{"formula": "4H-silicon carbide", "case": "F interstitial next to S at the C position, 4H polytype, charge 0, spin 1/2, on the hexagonal site of C, about Cs symmetry, nucleus: Si with 4 C at 1.88 to 1.89 Å, 2.73 Å from the atom with the most spin", "xc": "HSE06", "remark": "probably depends on the cell's size; the isotropic part lacks core polarization", "²⁹Si isotropic hyperfine coupling constant [MHz]": 4.96, "anisotropic ²⁹Si hyperfine constant b (A∥ = a + 2b) [MHz]": -2.14}
{"formula": "a Si vacancy near the interface of HfSiO4 on Si(001)", "case": "0.4 Å into the Si from interface 1, the upper (001) face of Si against HfSiO4, at a site bonded to 2 O + 2 Si", "xc": "HISS", "remark": "one site in one model; a metastable level in HSE06; includes a wider rearrangement of the stack; not converged with the cell's size; the same calculation in HSE06 missed its lab check", "(-1/-2) charge transition level above the Si VBM [eV]": 1.23}
{"formula": "gaseous Mn(OH)(acac)", "case": "name: (acetylacetonato)(hydroxo)manganese", "xc": "binary-encounter-Bethe (BEB) theory on Hartree-Fock orbitals with an ωB97M-V threshold", "remark": "not checked against measurements", "maximum total electron-impact ionization cross section [Å²]": 17.9, "E(σ_max) for electron-impact ionization [eV]": 90}
{"formula": "adsorbate-free rutile-type GeO2(110)", "case": "ordered monolayer of the phosphonic acid C10H6F17O3P (R-PO(OH)2 → RPO3H* + H*, R = 1H,1H,2H,2H-perfluorodecyl, H* on a surface anion), 3.74 molecules per nm², 2 per cell", "xc": "optB88-vdW on rev-vdW-DF2 geometries", "remark": "not checked against measurements; sensitive to the slab's thickness; a proton has passed between the heads, so the equation gives their average form", "ΔE_rxn per molecule (vs uncoated surface + gas, negative if favourable) [eV]": -3.77}
{"formula": "ruthenium monosilicide", "sg": "Pm-3m, cubic", "case": "vacancy-mediated In diffusion, on Si's site, paired with a vacancy of Si", "xc": "r2SCAN", "remark": "not checked against measurements; activation energies built on it missed their lab check", "migration energy for three-dimensional diffusion [eV]": 2.44, "maximum saddle-point energy of the dopant-moving jumps, with the lowest dopant–vacancy pair as zero [eV]": 2.44}
{"formula": "aqueous conversion of [WO(C4H4O6)(OH)(H2O)] (distorted square pyramidal, doublet, ligand bound by 1 alcohol O and 1 carboxyl O, protonated at alcohol O and carboxyl O) to [W(C4H4O6)(OH)3(H2O)] (octahedral, doublet, ligand bound by 1 alcohol O and 1 carboxyl O, protonated at alcohol O and carboxyl O)", "case": "balanced by liquid water; ligand, in any protonation state: L-tartrate", "xc": "LC-ωPBE-D3(BJ)/SMD//B3LYP-D4 with no outer waters", "remark": "not checked against measurements", "Gibbs energy change under standard-state conditions at 25 °C [kJ mol⁻¹]": 19.8}
{"formula": "m-hafnium oxide", "case": "W at the Hf position next to Ba at the Hf position, charge -2, spin 1, about C1 symmetry, nucleus: Hf with 7 O at 2.04 to 2.24 Å, 3.35 Å from the atom with the most spin", "xc": "DD-PBE0 on HSE06 geometries", "remark": "hardly checked against measurements for such a metal; the isotropic part lacks core polarization", "Hf-177 isotropic HFCC [MHz]": 9.04, "dipolar ¹⁷⁷Hf hyperfine coupling constant T (A∥ = a_iso + 2T) [MHz]": 0.26}
{"formula": "germanium", "case": "Fe at a substitutional site, at the measured lattice, charge -2, spin 2, about D2d symmetry, nucleus: Ge with 1 Fe at 2.40 Å and 3 Ge at 2.44 to 2.45 Å, 2.4 Å from the atom with the most spin, mean of 4 alike", "xc": "HSE06", "net unpaired spin inside the atomic Voronoi polyhedron [electrons]": 0.004, "p contribution to the site's PAW-sphere spin magnetisation [electrons]": -0.024, "d-projected spin magnetization within the atom's PAW sphere [electrons]": 0.006}
{"formula": "polar orthorhombic Hf0.25Zr0.75O2 (space group 29) with a cation-site Ti fraction of 6.25%", "case": "stress-free, one quasi-random Zr23Hf7Ti2O64 cell", "xc": "LDA", "remark": "not checked against measurements", "lattice parameter a [angstrom]": 5.193, "cell length b [angstrom]": 4.986, "c [angstrom]": 5.007}
{"formula": "α-cristobalite SiO2(101) with a single-silanol density of 4.9 nm⁻²", "case": "reaction O-H* + LaCp3 → O-La(C5H5)2* + CpH (first ligand exchange), 1.63 nm² cell", "xc": "HSE06-D3(BJ)//r2SCAN+rVV10 with a ωB97M-V cluster correction", "remark": "not checked against measurements", "pre-reaction adsorption energy (negative = energetically favorable) [eV]": -1.73, "overall reaction energy ΔE (isolated reactants → isolated products) [eV]": -0.39, "reaction energy from isolated reactants to adsorbed products (before desorption) [eV]": -1.43, "ΔE for desorption of the volatile product [eV]": 1.04}
{"formula": "Si vacancy with added 2 H near the interface of nitrided SiO2 on 4H-SiC(11-20)", "case": "2.2 Å into the 4H-SiC from interface 1", "xc": "r2SCAN", "remark": "one site in one model; a metastable level in HSE06; the passivant doesn't stay bonded at the defect; the defect moves or rebonds away from this site; includes a wider rearrangement of the stack; its rebonding leaves an atom further out short of a bond; its depth differs with its charge; the same calculation in HSE06 missed its lab check", "thermodynamic transition level ε(+4/+3) relative to the 4H-SiC valence band maximum [eV]": 0.19}
{"formula": "gas-phase ion-pair formation e⁻ + SbCl2(NMe2) → SbCl2⁻ + NMe2⁺ (rearranged) + e⁻", "xc": "PBE0-D3(BJ)//ωB97X-D3(BJ)", "remark": "not checked against measurements; a ground state's spin is unsure", "reaction threshold energy from thermochemistry at 0 K [eV]": 6.39}
{"formula": "hydroxylated tetragonal SrTiO3(001) (SrO termination, reconstructed) with Sr-Sr bridging OH and lattice OH, after adsorbing 0.8 HF per nm²", "case": "reaction HF(g) → HF(surface, split or whole), 1.21 nm² cell", "xc": "HSE06//r2SCAN+rVV10", "remark": "not checked against measurements; a rebuilt layer, which a real surface needn't reach", "mean reaction energy between zero coverage and this coverage [eV]": -1.53}
{"formula": "α-alumina", "sg": "R-3c, rhombohedral", "case": "Ru at the Al position, charge 0, spin 1/2, about C3 symmetry, nucleus: O with 3 Al at 1.82 to 1.96 Å and 1 Ru at 2.01 Å, 2.01 Å from the atom with the most spin, mean of 3 alike", "xc": "DD-PBE0 on HSE06 geometries", "isotropic ¹⁷O hyperfine constant A_iso [MHz]": -2.93, "electron–nuclear dipolar coupling constant T for ¹⁷O (A∥ = A_iso + 2T) [MHz]": -4.97, "¹⁷O quadrupolar coupling constant CQ [MHz]": -2.97, "net unpaired spin inside the atomic Voronoi polyhedron [electrons]": 0.026}
{"formula": "isolated Hf adatom at the B-type step (triangular microfacet) on Ru(0001)", "xc": "transition-state theory on r2SCAN+rVV10 with PBEsol's prefactor", "remark": "this method missed its lab check on barriers; the program warned about an electronic state; the slab's magnetism may be an artefact", "single-path rate of terrace migration by hopping at 25 °C [s⁻¹]": 480000, "single-path rate of terrace migration by hopping at 100 °C [s⁻¹]": 1e+07, "single-path rate of terrace migration by hopping at 250 °C [s⁻¹]": 3.2e+08, "single-path rate of terrace migration by hopping at 400 °C [s⁻¹]": 2.2e+09}
{"formula": "reactant complex (RC) of the silylation CoCl2(g) + SiHCl3(g) → Co(SiCl3)Cl(g) + HCl(g)", "case": "quartet", "xc": "ωB97X-D3(BJ)", "H–Cl separation for the bond created by the reaction [angstrom]": 3.10, "H-Cl Mayer bond order (bond formed by the reaction)": 0.00}